Calculated properties

tetragonal SrTl2Pb in P4/mmm / DFT-PBEsol / energy of formation: -0.32 eV per atom
orthorhombic LaGe5 in Immm / DFT-r2SCAN / net moment: 0.00 μB per atom
orthorhombic ThW2SiC in Cmcm / DFT-r2SCAN / density: 12.59 g/cm³ / energy above competing phases: -36 meV/atom / cohesive energy: 7.26 eV/atom / states at Fermi level: 0.36 per eV per atom
orthorhombic K4HfTe3Br2 in Cmcm / r²SCAN+rVV10 / density: 4.17 g/cm³ / energy above competing phases: 31 meV/atom / cohesive energy: 3.55 eV/atom
monoclinic Sr4In3Ge4 in C2/m / DFT-r2SCAN / density: 5.45 g/cm³ / energy above competing phases: 20 meV/atom / cohesive energy: 3.32 eV/atom / states at Fermi level: 0.26 per eV per atom
rhombohedral arsenic trihydroxide (H3AsO3) in R3 / BSE on r²SCAN / linear dichroism of the O K edge: 2.8 Mb / depth of the O K edge's first peak under the conduction band by the Bethe-Salpeter equation: 3.2 eV
orthorhombic potassium metaplumbate (K2PbO3) in Cmc21 / r²SCAN, of the electrons alone, at long wavelengths / refractive index: 1.852 / birefringence: 0.275
monoclinic RbVB2O6 in Cc / r²SCAN, of the electrons alone, at long wavelengths / refractive index: 1.811 / birefringence: 0.317
tetragonal Y2CdH2 in I4/mmm / DFT-r2SCAN / resistivity at 300 K: 25.9 μΩ cm
orthorhombic K4CaZnSe4 in I222 / r²SCAN with independent particles and HSE06's gap, at long wavelengths / long-wave birefringence by independent particles: 0.065 / long-wave refractive index by independent particles: 1.98
TlLu2Te6 in I4/mmm / vdW-DF-cx / density: 8.07 g/cm³ / energy above competing phases: 50 meV/atom / states at Fermi level: 0.18 per eV per atom
half-Heusler lithium zinc arsenide / r²SCAN+rVV10 / energy of formation: -0.61 eV per atom
monoclinic K2NbO3(OH) in Pm / DFT-r2SCAN / density: 3.64 g/cm³ / energy above competing phases: 6 meV/atom / cohesive energy: 5.00 eV/atom
tetragonal La2Mg in I4/mmm / DFT-PBEsol / net moment: 0.00 μB per atom
trechmannite (AgAsS2) / DFT-HSE06 / computed least direct gap: 2.33 eV [measured: AgAsS2 (phase not stated): smallest direct gap 2.14 eV (293 K, photoconductivity spectral maximum)]
tetragonal SrZrV2O8 in I-4 / DFT-r2SCAN / energy of formation: -3.01 eV per atom